Simulation summary

formula	space group	functional	remark	result
NaNdMo2O8	I-4	r²SCAN	-	DOS effective mass m_d* of the conduction band 3.8 m₀; effective density of states for electrons at T = 300 K 1.8e+20 per cm³; energy separation to the next conduction band 0.28 eV; effective mass of holes 3.5 m₀; hole DOS mass m_dh 6.6 m₀; valence band effective density of states N_v at 300 K 4.2e+20 per cm³
monoclinic Pd2Cu2Au	C2/m	r²SCAN	-	unscreened Drude plasma frequency ħω_p 5.49 eV; lowest of the three principal unscreened plasma energies 5.26 eV; plasmonic figure of merit −ε′/ε″ at 633 nm 0.50; solar absorptance of an opaque sample 34 %; luminous transmittance of a 10 nm thick film 28 %; bandwidth of hyperbolic dispersion 0.00 eV
monoclinic La6Ge2SbSe3	C2/m	r²SCAN+rVV10	-	lanthanum 5d occupation number per atom 2.0; lanthanum 4f occupation number per atom 0.2; occupied La 4f band centre relative to E_F -1.85 eV; germanium 4s occupation number per atom 1.4; occupied Ge 4s band centre relative to E_F -7.47 eV; germanium 4p occupation number per atom 3.0
monoclinic ZrTi2Se6	C2/m	r²SCAN+rVV10	-	volume per atom 24.0 Å3/atom
Mg6Rh2Ir	P-3m1	r²SCAN	-	absorption cross section per particle volume (C_abs/V) for a small sphere immersed in water, 400 to 700 nm 22 μm²/μm³; absorption cross section per particle volume (C_abs/V) for a small sphere immersed in water, 700 to 1350 nm 5.5 μm²/μm³
monoclinic Na3TmBi2Se6	C2/m	HSE06	4f levels left out	calculated E_gap 2.34 eV
orthorhombic Ba3Cu2F12	Pnnm	r²SCAN	-	volume per atom 14.4 Å3/atom
tetragonal Ti2CrCoRh2Al2	P-4m2	r²SCAN	-	titanium 3d occupation number per atom 2.8; occupied Ti 3d band centre relative to E_F -2.46 eV; chromium 3d occupation number per atom 5.1; occupied Cr 3d band centre relative to E_F -2.40 eV; cobalt 3d occupation number per atom 7.9; occupied Co 3d band centre relative to E_F -2.21 eV